Computed values

## neutral N atom interacting with a neutral Al atom in vacuum, lowest electronic state found, relative to the separated-atom limit
scalar-relativistic MP2 results
remark: not checked against measurements
interaction energy (0.07 Å apart): 11771.9 eV
interaction energy (0.1 Å apart): 6983.6 eV
interaction energy (0.125 Å apart): 4903.8 eV
interaction energy (0.15 Å apart): 3622.0 eV
interaction energy (0.2 Å apart): 2195.8 eV
interaction energy (0.25 Å apart): 1442.8 eV

## gas-phase silylation Pt(CH3)2(cod) + SiH4 → Pt(SiH3)(CH3)(cod) + CH4, cod: 1,5-cyclooctadiene
ωB97X-D3(BJ) results
reaction entropy at 298 K and 1 bar: 9.5 J/(mol K)
zero-point contribution to the reaction enthalpy: 4.5 kJ/mol

## amorphous HfO2 with 6.7 OH per nm², reaction O-H* + HfCp(NMe2)3 → O-Hf(C5H5)(NMe2)2* + HNMe2 (HfCp(NMe2)3 = (cyclopentadienyl)tris(dimethylamido)hafnium) at a full inhibitor layer of butanethiol (bound by BuSH + OH* → C4H9S* + H2O; 3.3 per nm²), less one molecule per cell,, 1.19 nm² cell
HSE06-D3(BJ)//r2SCAN+rVV10 results
remark: not checked against measurements; one patch of a glass that a learned potential made; the separated products may be too high
reaction energy (from the separated reactants to the separated products): -1.53 eV

## Σ37 (750)[001] symmetric tilt grain boundary in bcc Mo
PBEsol + Landauer transport results
remark: the same calculation in r2SCAN missed its lab check
specific resistance: 0.605 fΩ m²
mean electron reflection probability: 42.5 %
Landauer conductance per area: 0.7029 ×10¹⁵ S/m²

## diamond-cubic Ge, H_i defect, at the measured lattice, charge +1, D3d symmetry, local vibrational mode: the highest of 2, an asymmetric Ge-H-Ge stretch
hybrid DFT (HSE06) results
remark: rough, as the stretch pulls hard on its neighbours
harmonic wavenumber (64-site cell, one k-point): 1933 cm-1

## Al2O3 on In0.5Ga0.5As(110), O atom (bonded to 4 Al at 1.82 to 2.03 Å; 2.8 Å into the amorphous Al2O3 from the interface) in a stack
hybrid DFT (HSE06) results
remark: one small model of the interface; the alloy is an ordered stand-in
intrinsic-atomic-orbital (IAO) charge of O (ground state): -0.87 e

## gas-phase ion-pair formation e⁻ + Mo(NtBu)2(OH) → Mo(NtBu)2⁺ + OH⁻ + e⁻
B2GP-PLYP-D3(BJ)//ωB97X-D3(BJ) results
remark: not checked against measurements; spin-contaminated
thermochemical threshold energy at 0 K: 9.58 eV

## the first transition state in the aqueous cleavage of the Si-Si bond of SiH-Si under the dimer of a nine-atom cage cut from Si(100) and capped with H (a cluster model of silicon) by F⁻, 3 further explicit waters, etchant at 1 mol/L, direct path with no adduct; at this point: Si-F forms and Si-Si breaks
B3LYP-D4/C-PCM results
Si-Si distance (bond to the leaving group): 3.310 Å
magnitude of the imaginary frequency: 105 cm-1
Si-F distance (forming bond): 1.668 Å
angle between the forming bond and the bond to the leaving group: 75 degrees

## Ru(0001) (clean surface), reaction C6H15O3Si* + H2O → Si(nPr)(OMe)3 + OH* at a full inhibitor layer of trimethoxy(propyl)silane (bound by Si(nPr)(OMe)3 → SiC6H15O3* + ½ H2; 1.9 per nm²), supercell area of 1.57 nm²
rev-vdW-DF2//r2SCAN+rVV10 results
remark: r2SCAN+rVV10 missed its lab check on layers' densities and losses
activation barrier (from the adsorbed state): 0.96 eV
transition-state energy (relative to the separated reactants): 0.69 eV
reaction energy (from the separated reactants to the adsorbed products): -0.51 eV
reaction energy (from the separated reactants to the separated products): 0.42 eV
desorption energy of the gaseous product: 0.93 eV

## gaseous AsH2(OSiMe3)⁺, doublet, cation of: (trimethylsiloxy)arsine
ωB97X-D3(BJ) results
Hirshfeld charge on the As atom: 0.63 e
Hirshfeld charge on each lone H on the central As: 0.08 e
Hirshfeld charge on the trimethylsiloxo ligand: 0.21 e
Hirshfeld spin population on the As atom: 0.61
Hirshfeld spin population on each lone H on the central As: 0.07
Hirshfeld spin population on the trimethylsiloxo ligand: 0.25

## β-Si3N4 (space group P63/m), Li on Si's site, with the pure elements as reservoirs
hybrid DFT (HSE06) results
remark: not checked against measurements
formation energy with Fermi level in mid gap: 3.85 eV
most stable charge with Fermi level in mid gap: -3 e
formation energy with Fermi level at valence band top (charge +3): 6.75 eV
formation energy with Fermi level at valence band top (charge 0): 7.96 eV
formation energy with Fermi level at valence band top (charge -1): 8.79 eV
formation energy with Fermi level at valence band top (charge -2): 10.26 eV

## lutetium-doped zinc blende AlN, 25 at.% on the cation sublattice, 0 GPa, Al36Lu12N48 quasirandom supercell, single configuration
DFT (LDA) results
remark: not checked against measurements
energy relative to the wurtzite phase: 99.9 meV per formula unit

## a-Al2O3/a-InGaZn4O7 stack, O atom (bonded to 1 H at 0.98 Å and 3 Zn at 2.00 to 2.09 Å; bonded to the added H; 5.3 Å into the amorphous InGaZn4O7 from the interface) at Sn on Zn's site with added H (charge +3; 3.3 Å into the amorphous InGaZn4O7 from the interface) in a stack
PBEsol ΔSCF on HSE06 geometries results
remark: atoms' shifts narrowly missed their lab check; one small model of the interface
core-level O 1s binding-energy shift (relative to the mean line inside the amorphous InGaZn4O7 without the defect): 1.64 eV
initial-state part of the O 1s shift (relative to the mean line inside the amorphous InGaZn4O7 without the defect): 0.87 eV
final-state (screening) part of the O 1s shift (relative to the mean line inside the amorphous InGaZn4O7 without the defect): 0.77 eV

## non-crystalline SiO2 with 4.1 surface OH groups per square nanometer, Mo(CO)6 adsorbed on a full inhibitor layer of pivalic acid (bound by tBuCOOH + OH* → C5H9O2* + H2O; 2.8 per nm²), less one molecule per cell,, supercell area of 1.45 nm²
rev-vdW-DF2//r2SCAN+rVV10 results
remark: not checked against measurements; one patch of a glass that a learned potential made; the slab has a lower form
molecular adsorption energy (negative if bound): -0.58 eV

## CoSi (space group P2_13), Pt_Co defect
DFT-PBEsol results
remark: not checked against measurements
formation energy relative to that of Pt's most stable site (extreme Co-rich limit, where a native defect costs no energy): 0.48 eV
formation energy relative to that of Pt's most stable site (extreme Si-rich limit, where a native defect costs no energy): 0.00 eV
formation energy relative to that of Pt's most stable site (chemical potentials midway between their two extremes): 0.00 eV

## AlF3···SiCl3 pre-reaction complex for gas-phase abstraction leading to AlF2 + SiCl3F, spin-1/2 state
PW6B95-D3(BJ)//ωB97X-D3(BJ) results
remark: not checked against measurements
enthalpy at 298 K relative to the separated reactants: -53.9 kJ/mol